Formula; Symmetry; Case; Theory; Remark; Substitution energy E_sub [eV]
Ti3WAl8; Amm2; Mn on the Ti site (Mn(Ti)) (site 2 of 3), site fraction 1/9; PBE; doubtful: it includes the strain energy of another functional's geometry; 1.09
ordered Ge1.5Si1.5N4; R-3m; Al on the Ge site (Al(Ge)), site fraction 1/6; PET-OMat-S (machine-learned potential); -; -1.76
TaNb3AsP3; Cm; O substituting for P (site 3 of 3), 1 in 9; r2SCAN; -; -0.26
CuGaTe2; R3m; Pb on the Cu site (Pb(Cu)), site fraction 1/7; r2SCAN; -; 1.09
Ca2Au2Pb; P4/mbm; In on the Pb site (In(Pb)), site fraction 1/6; LDA; -; -0.09
BiSb3Se3Te3; Cm; S on the Se site (S(Se)) (site 2 of 3), site fraction 1/9; PBE+D3(BJ); -; -0.04
ordered Mo0.5W0.5S1.5Se0.5; P3m1; Bi on the Se site (Bi(Se)) (next to 3 Mo), site fraction 1/6; vdW-DF-cx; doubtful: it includes the strain energy of another functional's geometry; 2.07
BiSbTe3; R3m; Ge substituting for Sb, 1 in 7; MACE-MPA-0+D3(BJ) (machine-learned potential); -; 0.08
ordered Ga0.5Al0.5As; P3m1; Zn on the Al site (Zn(Al)) (site 3 of 3), site fraction 1/9; r2SCAN; -; 1.29
Co; Fm-3m; Ag on a lattice site (Ag(Co)), site fraction 1/27; PBE; -; 1.46
SnGeSiN4; P21/m; Ga on the Sn site (Ga(Sn)), site fraction 1/4; PET-OMat-S (machine-learned potential); -; -0.58
GaAlNP; P3m1; Ge on the Ga site (Ge(Ga)), site fraction 1/9; LDA; doubtful: it includes the strain energy of another functional's geometry; 1.32